We ran PET-OMat-S (machine-learned potential) on Ti (Fm-3m) (+1.6% uniaxial strain along [110], other dimensions held) and found that its energy relative to the unstrained cell is 1.577 meV/atom and its uniaxial stress, positive in tension is 1.795 GPa. We ran Stillinger-Weber (force field) on tetragonal cadmium zinc selenide (CdZn4Se5) (No. 119) ((001) in-plane biaxial strain of +1.2%) and found that its energy relative to the unstrained cell is 2.208 meV/atom and its mean in-plane stress, positive in tension is 1.243 GPa. When monoclinic Ga6S3Se2Te (No. 8) is calculated with RPBE+D3 (remark: doubtful: it includes the strain energy of another functional's geometry), the formation energy is -0.6 eV/atom. We ran DFT (PBE) on monoclinic intermetallic Fe2MnNi (No. 10) (remark: not the ground state) and found that its density is 8.602 g/cm³, its mean distance to the nearest neighbour is 2.468 Å, its lattice constant a is 4.319 Å, its lattice constant b is 2.468 Å, its lattice constant c is 4.326 Å and its β of the conventional cell is 109.4 °.